Computed values

According to r2SCAN+D3(BJ)-ATM, Cu2GeS2Se (Imm2) has a density of states within about 0.4 eV of the Fermi level of 0.077 states/eV per atom.
According to DFT-HSE06, the Sb_As defect in NiAs-type aluminum arsenide (1/18 substitution) (remark: doubtful) has a density of states within about 0.4 eV of the Fermi level of 0.154 states/eV per atom.
At the DFT-r2SCAN level, In4GaTe3Se2 (C2/m) shows a density of states within about 0.4 eV of the Fermi level of 0.428 states/eV per atom.
According to DFT-r2SCAN, Sn substituting for Bi in RbKAuBi (Ama2) (1 in 8) has a lattice constant a of 6.974 Å, a lattice constant b of 7.935 Å, a lattice constant c of 10.96 Å, a mean distance from the doped site to its 2 nearest neighbours of 2.657 Å and a change in volume per atom of 0.018 %.
According to DFT-r2SCAN, V3SnGe5 (C2) has a bulk modulus of 137 GPa.
At the DFT-HSE06 level, the Bi_As defect (9-fold site) in hexagonal CaRh₆As₄ (P6̄m2) (1/12 substitution) shows a substitution energy of 1.98 eV.
According to DFT-r2SCAN, a neutral Al vacancy in Sc3Al3WO12 (R3) (38-atom cell) has a mean outward shift of the defect site's first shell of neighbours of 0.385 Å and a largest shift of a host atom of 0.865 Å.
At the DFT-PBEsol level, the (110) surface plane of tetragonal Ba₅Ca (P4/mmm) (t_film = 10.3 Å) shows a surface energy of 0.38 J/m².
According to rVV10, the C_S defect in 2H-niobium disulphide (1/16 substitution) has a lattice constant a of 3.389 Å, a lattice constant c of 11.99 Å, a mean distance from the doped site to its 3 nearest neighbours of 2.028 Å and a change in volume per atom of 0.615 %.
At the DFT-PBEsol level, the Zn_Ga defect in tetragonal Fe₄GaAl₅ (P4/mmm) (1/4 substitution) shows a lattice constant a of 2.904 Å, a lattice constant c of 14.48 Å, a mean distance from the doped site to its 14 nearest neighbours of 2.813 Å and a change in volume per atom of -0.253 %.
According to DFT-r2SCAN, a (100) slab of Ca₃Mg₂Al₇ (around 14 Å in thickness, indices relative to the ordered structure's axes, outermost Al exchanged for Ga) (remark: doubtful: a label or description may not fit the structure that was computed) has a work function of 3.38 eV.
At the DFT-HSE06 level, B substituting for C in LiCO2 (P21/c) (1 in 8) (remark: doubtful) shows a calculated widest gap near the Fermi level of 2.394 eV.
According to SevenNet-l3i5 (machine-learned potential), monoclinic Pd₆Au₂Ag (C2/m) has a volume of 16.3 Å³ per atom.
At the DFT-r2SCAN level, monoclinic Al₃GaS₄Se₂ (Cm) shows a formation energy of -1.08 eV per atom.
At the SevenNet-0 (machine-learned potential) level, the (100) surface of ZrRhAg2 (I4/mmm) (7.6 Å film) shows a surface energy of 1.37 J/m².
According to DFT-PBEsol, Pd substituting for Ni in HNiOCl (Cm) (1 in 9) has a lattice constant a of 5.671 Å, a lattice constant b of 3.274 Å, a lattice constant c of 5.832 Å, a mean distance from the doped site to its 3 nearest neighbours of 2.217 Å and a change in volume per atom of 1.814 %.